Calculated properties

Compound  Space group  Theory  Transverse wave speed cT in a polycrystalline solid [km/s]  θD from the mean sound velocity [K]
HfRhPdCu  Pmmm  PBEsol  2.698  367.5